Computed values

Compound & Space group & Functional & Density of states at the Fermi level [per eV per atom] \\
\hline
La4Zn2S & No. 12 & DFT-r2SCAN & 0.80 \\
TbPd2Ge2 & I4/mmm & DFT-r2SCAN & 0.46 \\
Ti4ZnGa3 & No. 69 & DFT-r2SCAN & 0.67 \\
YAg4Si2 & No. 65 & DFT-r2SCAN & 0.29 \\
Mn5Ru6Ge & No. 65 & DFT-r2SCAN & 0.47 \\
Pt4Ag3 & No. 8 & DFT-r2SCAN & 0.76 \\
Zr6ZnIn & P4/mmm & DFT-r2SCAN & 0.92 \\
SrHgAl & No. 44 & DFT-r2SCAN & 0.41 \\